compound  space group  functional  remark  slope of ln(magnetic moment) vs. ln(volume)  bulk modulus of elasticity [GPa]
MnNi5  P-62m  r2SCAN  -  0.68  191
DyCo6Ge6  P6/mmm  r2SCAN  4f moments left out  8.03  144